{"formula": "H3O⁺-mediated Si–N hydrolysis in the SiN_x cluster model Si(NH2)2F-NHSiH3 in aqueous acid", "case": "associative attack at 1 molar etchant, with 4 more water molecules included explicitly", "xc": "ωB97M-V/SMD//B3LYP-D4", "remark": "this method missed its lab check", "G_rel of the product complex (25 °C, reference: infinitely separated reactants) [kJ mol⁻¹]": -103.4}